Simulation summary

compound & system & method & result \\
\hline
[CeF₅]2- in aqueous media & trigonal bipyramidal, doublet & ωB97M-V/SMD//B3LYP-D4 with no outer waters & Ce IAO atomic charge 1.38 e; average intrinsic atomic orbital (IAO) charge per F ligand -0.68 e; Ce spin population 1.01 \\
[Ce(C₂O₄)(H₂O)₆]⁺(aq) & dodecahedral, doublet, ligand bound by 2 carboxyl O; ligand, in any protonation state: oxalate & ωB97M-V/SMD//B3LYP-D4 with no outer waters & Ce IAO atomic charge 1.49 e; intrinsic atomic orbital charge on the oxalate ligand -1.46 e; average IAO charge per water ligand 0.16 e; most positive H atomic charge (IAO) 0.429 e; Ce spin population 1.01 \\